{"compound": "orthorhombic YTeBr", "space_group": "Pmmn", "method": "DD-RSH-CAM", "theoretical Eg [eV]": 2.53}
{"compound": "monoclinic Ga2Ag2STe3", "space_group": "C2", "method": "PET-MAD-S 1.6 (machine-learned potential)", "remark": "without LO-TO splitting", "highest Γ-point phonon frequency [cm-1]": 305}
{"compound": "cubic ScSr2PO6", "space_group": "Fm-3m", "method": "r2SCAN", "lowest q = 0 optical phonon frequency ν_opt (minus sign if imaginary) [cm-1]": 141.2, "ε∞ (isotropic average)": 4.017, "directionally averaged long-wavelength refractive index": 2.004, "refractive index difference ne − no": 0.000}
{"compound": "tetragonal CaBaTe2", "space_group": "P4/mmm", "system": "in the SrCaTe2 lattice", "method": "r2SCAN", "average nearest-neighbor distance ⟨dNN⟩ [Å]": 3.280, "average nearest-neighbor distance at the 6-coordinate Ba site [Å]": 3.281}
{"compound": "Ca2P2O7", "space_group": "C2/m", "method": "HISS", "theoretical smallest direct gap [eV]": 8.482}
{"compound": "tetragonal Pd3Mo", "space_group": "I4/mmm", "method": "EAM (force field)", "bulk modulus [GPa]": 148}
{"compound": "monoclinic TiZr2Y3N6", "space_group": "C2/m", "method": "r2SCAN", "enthalpy of formation [eV/atom]": -1.93}
{"compound": "tetragonal CdSe", "space_group": "P42/mnm", "system": "strained +2.4% in shear between [110] and [001]", "method": "PBEsol", "remark": "without LO-TO splitting", "highest Γ-point phonon frequency [cm-1]": 195}
{"compound": "Fe3Al", "space_group": "Fm-3m", "system": "+2% biaxial strain in the (001) plane", "method": "PBEsol", "lowest q = 0 optical phonon frequency ν_opt (minus sign if imaginary) [cm-1]": 200.2}
{"compound": "hexagonal LiRbO2", "space_group": "P63/mmc", "method": "PBEsol", "volume per atom [Å3/atom]": 13.9}
{"compound": "monoclinic MgSb2F8", "space_group": "C2/m", "method": "vdW-DF2", "electron band mass [m₀]": 1.21}
{"compound": "Zr3Ru2NiGa3", "space_group": "P-62m", "method": "BEEF-vdW", "D(E) averaged from about 0.2 eV below to about 0.2 eV above EF [states/eV per atom]": 0.667}
{"compound": "tetragonal MoCu3As2", "space_group": "P-4m2", "method": "r2SCAN+rVV10", "D(E) averaged from about 0.2 eV below to about 0.2 eV above EF [states/eV per atom]": 0.293}
{"compound": "tetragonal In3AgSb2Te2", "space_group": "P-4m2", "method": "optB88-vdW", "remark": "without LO-TO splitting", "highest Γ-point phonon frequency [cm-1]": 170}
{"compound": "tetragonal RuLaCa2Sr", "space_group": "P4/mmm", "method": "LDA", "enthalpy of formation [eV/atom]": -0.02}
{"compound": "orthorhombic MoW2Si6", "space_group": "C222", "method": "r2SCAN", "bulk modulus [GPa]": 232}